Calculated properties

## copper cluster (n = 6) on a bare monoclinic-phase HfO2(-111) substrate, prior to any reaction with the substrate
HSE06+D3(BJ)//r²SCAN+rVV10 results
remark: the same calculation in r2SCAN+rVV10 missed its lab check
energy of the heaped or upright form less the flat-lying form: 0.36 eV

## a-InGaZnO4 (low density, 5.24 g/cc), In atom (bonded to 5 O at 2.03 to 2.47 Å), defect-free quenched configuration #6
DFT-r2SCAN results
remark: such values missed their lab check, which had only other elements; a learned potential made the glass
¹¹⁵In NMR quadrupolar coupling parameter C_Q: 226 MHz
EFG asymmetry parameter η: 0.64

## PbSr2Ge2 [No. 65], structure optimized with r2SCAN, axes chosen so that b > c > a
r²SCAN + SOC + Boltzmann transport with a constant mean free path results
remark: not checked against measurements
Δρ_⊥/ρ_0 (orbital, averaged over three axes, Bλ = 100 T·nm): 1.4 %
Δρ_⊥/ρ_0 (orbital, averaged over three axes, Bλ = 1000 T·nm): 41 %
longitudinal orbital MR (three-axis average, field × mean free path = 100 T nm): 0.19 %
longitudinal orbital MR (three-axis average, field × mean free path = 1000 T nm): 5.6 %

## amorphous gallium-zinc oxide (2:1 Ga:Zn), Zn atom (neighbours O at 1.95, 1.96, 1.97, 2.11 and 2.50 Å; nearest metal Zn at 2.90 Å; 4.11 Å from the defect) at an O vacancy (charge +1; the missing O was bonded to 2 Ga and 2 Zn; nearest metals Ga at 1.8 Å, Zn at 2.1 Å, Ga at 2.4 Å, Zn at 2.5 Å and Ga at 3.4 Å)
HSE06 on r²SCAN geometries results
remark: not checked against measurements; a learned potential made the glass; the isotropic part lacks core polarization; this form is never the stable one in HSE06
Fermi contact term a_iso for ⁶⁷Zn: 12.2 MHz
smallest-magnitude ⁶⁷Zn A-tensor principal component: 11.5 MHz
principal value of A(⁶⁷Zn) with the second-largest magnitude: 11.6 MHz
principal ⁶⁷Zn HFCC (largest in magnitude): 13.4 MHz

## OH adsorbed on Ir(111) with an O precoverage of 5.8 nm⁻², surface cell area 1.03 nm²
rev-vdW-DF2 results
q_ads (Bader): -0.36 e
ΔΦ_ads: -0.01 eV
maximum harmonic vibrational wavenumber of the adsorbate: 3583 cm^-1

## free-standing rutile (P42/mnm) GeO2(110) slab with 4 cation layers, +2% equibiaxial strain, adsorbate-free
r²SCAN+rVV10 results
remark: not checked against measurements
effective coordination number (ECoN) of cation layer 1, counted from the surface (average of the two surfaces): 5.2
effective coordination number (ECoN) of cation layer 2, counted from the surface (average of the two surfaces): 5.9

## the reaction RuCp2* → Ru(cyclo[CCHCHCHCH])(Cp)* + H* on Al-terminated RuAl(100) precovered with 5.0 C2H5 per nm², 1.61 nm² cell
harmonic transition-state theory on RPBE//rev-vdW-DF2 results
remark: may be too fast, as any rise to the separated fragments isn't counted; the reactant is unbound in this method, so this means little
log10(k_1/s⁻¹), forward step, T = 200 °C: -23.9
log10(k_1/s⁻¹), forward step, T = 300 °C: -17.6
log10(k_1/s⁻¹), forward step, T = 400 °C: -13.2

## zinc-blende AlAs [F-43m], N on As's site, neutral, 1e20 defects/cm³
r²SCAN + T-matrix and Boltzmann transport results
remark: this method missed its lab check
⟨τ_ph-def⁻¹⟩ at 0.5 THz (IFC perturbation only): 0.0031 ns⁻¹
⟨τ_ph-def⁻¹⟩ at 1 THz (IFC perturbation only): 0.073 ns⁻¹
⟨τ_ph-def⁻¹⟩ at 1.5 THz (IFC perturbation only): 0.74 ns⁻¹
⟨τ_ph-def⁻¹⟩ at 2 THz (IFC perturbation only): 4.0 ns⁻¹
⟨τ_ph-def⁻¹⟩ at 3 THz (IFC perturbation only): 40 ns⁻¹
⟨τ_ph-def⁻¹⟩ at 4 THz (IFC perturbation only): 93 ns⁻¹

## Al on Zr's site in a stack of orthorhombic Hf0.5Zr0.5O2 between W(001) electrodes, 8.0 Å from the electrode's outer plane at interface 2, in the orthorhombic Hf0.5Zr0.5O2, at a site bonded to 7 O, 7.5×10¹³ per cm²
DFT-HSE06 results
remark: one site in one model
charge state adopted at the electrode's Fermi energy: -1 e
number of electrons the electrode gains from the defect, from Bader analysis: -0.23
shortest bond length of the Al atom, to O: 1.92 Å
Q_Bader(Al): 2.59 e

## Chevrel-type Mo6CdSe8, at the r2SCAN equilibrium geometry
DFT-PBEsol results
a-axis ρ₀λ figure of merit in the constant-mean-free-path approximation: 42.6 ×10⁻¹⁶ Ω m²
c-axis ρ₀λ figure of merit in the constant-mean-free-path approximation: 39.4 ×10⁻¹⁶ Ω m²
resistivity-mean free path product ρλ in the constant-λ approximation (from the orientationally averaged conductivity): 41.5 ×10⁻¹⁶ Ω m²

## polar orthorhombic (Pca21) Hf0.5Zr0.5O2 with Ge on 9.38% of the cation sites, stress-free, one quasi-random Zr15Hf14Ge3O64 cell
r²SCAN+rVV10 results
remark: not checked against measurements
unit-cell parameter a: 5.290 Å
cell parameter b: 4.999 Å
cell length c: 5.049 Å

## InCl3 on hydroxylated wz-ZnO(10-10) (3.0 terminal OH, 3.0 bridging OH, 3.0 H2O per nm²), molecularly adsorbed at 0.75 per nm²
r²SCAN+rVV10 results
remark: a bond of the surface opens
shortest In(adsorbate)-O(surface) bond length: 2.13 Å
shortest O-H···Cl hydrogen bond length, from surface H to acceptor Cl: 2.12 Å
largest In-Cl bond length change upon adsorption: 0.252 Å

## zinc-blende Ge0.5Si0.5 [No. 216], platinum substituting for silicon (Pt(Si)), modeled as ordered, uncharged defect
DFT-r2SCAN results
remark: rough, as its electronic state depends on the k-points
nearest-neighbor Pt–Ge distance: 2.39 Å
interatomic distance r between Pt and its 2nd–4th closest Ge atoms: 2.41 Å

## interstitial Na in amorphous Ta2O5, in charge state +1, mean value across supercells
DFT-r2SCAN results
remark: a learned potential made the glass
Bader net charge q_B of Na at the top of the migration barrier: 0.87 e
total magnetic moment at the transition state of migration: 0 Bohr magnetons
first-neighbor distance of Na at the saddle point for migration: 2.08 Å
glass strain energy at the top of the migration barrier: 0.81 eV

## gaseous CoHF⁺, triplet, cation of: fluorohydridocobalt
PBE0-D3(BJ)//ωB97X-D3(BJ) results
E_el(quintet) − E_el(triplet): 0.15 eV

## single Cu adatom on Cu(111) at an N coverage of 0.25 ML
DFT-PBEsol results
remark: the same calculation in r2SCAN+rVV10 missed its lab check on metal adatoms; the added element's arrangement is assumed
E_ads (vs. isolated atom, negative = bound): -4.099 eV